First-principles data

Calculations on Mg$_{2}$HgZnSe$_{4}$ (magnesium mercury zinc selenide) (I$\bar{4}$) with hybrid DFT (HSE06) yield a calculated band gap of 2.23 eV.
Calculations on a slab cut parallel to the (001) plane of IrGeSe (about 14 Å thick (on the ordered crystal's own axes), with S for the outermost Se) with HISS yield a calculated band gap of 0.00 eV.